First-principles data

Ti3Se (space group Cmcm) / DFT-r2SCAN / calculated energy gap 0.0 eV
Ag2S (silver sulfide) (space group Cmcm), (010) face / DFT-r2SCAN / ionization potential 6.2 eV
Ni5RuSc6 (space group Cmmm) / DFT-r2SCAN / B_0 122 GPa
RbHoO2 (space group R-3m) / DFT-r2SCAN / ΔH_f -3.0 eV atom⁻¹